Computed values

amorphous InGaZnO4 of low density (5.53 g/cm³), Ga atom (bonded to 4 O; to 5 O without the defect; 2.42 Å from the defect) at an O vacancy (charge +2; the missing O was bonded to 3 Ga and 1 Zn; nearest metals Ga at 2.1 Å, Zn at 2.3 Å, Ga at 2.4 Å, Ga at 2.4 Å and Ga at 3.1 Å)
functional: HSE06 on r2SCAN geometries
remark: such values missed their lab check; a learned potential made the glass
⁷¹Ga NMR quadrupolar coupling parameter C_Q: 13.5 MHz

amorphous Ga2O3, Ga atom (bonded to 4 O; to 5 O without the defect; 2.30 Å from the defect) at an O vacancy (charge +2; the missing O was bonded to 3 Ga; nearest metals Ga at 2.1 Å, Ga at 2.1 Å, Ga at 2.3 Å, Ga at 2.7 Å and Ga at 3.1 Å)
functional: LAK on r2SCAN geometries
remark: such values missed their lab check; a learned potential made the glass
⁷¹Ga NMR quadrupolar coupling parameter C_Q: 15.7 MHz